With optB88-vdW//rev-vdW-DF2, we obtain for the reaction Hf(N(CH3)2)2Cp(NH)* + H* → Hf(N(CH3)2)Cp(NH)* + HN(CH3)2* on Hf/N-terminated HfN(100) (remark: this method puts whole depositions too far uphill) a reaction energy (each species adsorbed separately) of 0.46 eV. Calculations on the reaction TiCl* → Ti* + Cl* on Al-terminated Al$_{3}$Ti(110) precovered with 5.7 Al(CH$_{3}$) per nm² (1.4 nm² cell) with rev-vdW-DF2 (remark: this method puts whole depositions too far uphill; the layer rearranges into a lower form than its reference; an adsorbed state may be short-lived; the layer has a lower arrangement that the search missed; the search may have missed a lower arrangement of the layer) yield a reaction energy (each species adsorbed separately) of 0.39 eV. Calculations on the reaction Si3H8* → SiH3SiHSiH3* + H* on Si-terminated TaSi2(10-12) precovered with 3.9 N(CH3)2 per nm² (1.53 nm² cell) with r²SCAN+rVV10//rev-vdW-DF2 (remark: not checked against measurements; an adsorbed state may be short-lived; it may split as it lands; the surface itself rearranges; the layer rearranges into a higher form than its reference, and a lower one may exist) yield a reaction energy (each species adsorbed separately) of -0.85 eV. Calculations on CH$_{2}$C(CH$_{2}$)NCHCH* → CH$_{2}$C(CH$_{2}$)N* + C$_{2}$H$_{2}$* on the Ni/Si-terminated NiSi(010) surface (b < a < c) with RPBE//rev-vdW-DF2 (remark: not checked against measurements) yield a reaction energy (each species adsorbed separately) of -0.23 eV.